crystal	space group	functional	density of states within about 0.2 eV of the Fermi energy [states/eV per atom]	mean Fermi velocity ⟨v_F⟩ [10⁵ m/s]
rock-salt ZrC	No. 225	RPBE	0.154	5.651